DFT results

At the rev-vdW-DF2 level, the reaction WHCp2* → WH(Cp)* + (Cp)* on W(110) shows a transition-state W–C bond length for the bond being broken of 2.86 Å, a rigid-slab imaginary frequency at the first-order saddle point, given as a positive number of 80 cm-1, a Bader charge on the adsorbate in the transition state (net) of -1.38 e and a zero-point energy correction to the forward activation energy of 0.02 eV.